Calculated properties

As measured, AuSn (hexagonal, P63/mmc) has a formation enthalpy of -30.5 kJ/mol, or -0.158 eV/atom (298 K). Calculations on intermetallic AuSn [Pnma, orthorhombic] with DFT-HSE06 yield an E_form of -0.10 eV/atom. In the lab, MgTiO3 (R-3) shows a band gap of 3.7 eV (298 K). With r2SCAN+D3(BJ), we obtain for lithium niobate-type magnesium titanium trioxide a theoretical Eg of 3.90 eV.